Calculated properties

r2SCAN meta-GGA gives cubic MnCo20Al2B7 in Fm-3m a shear modulus G of 117 GPa and a Young's modulus of 301 GPa.
r2SCAN meta-GGA predicts that Ca3AlAs3 in Cmce has a shear modulus G of 27 GPa and a Young's modulus of 69 GPa.
r2SCAN meta-GGA predicts that fluorite-type PbO2 has a shear modulus G of 32 GPa and a Young's modulus of 89 GPa.
r2SCAN+U predicts that rhombohedral CaFe4V2O12 in R3m has a shear modulus G of 46 GPa and a Young's modulus of 124 GPa.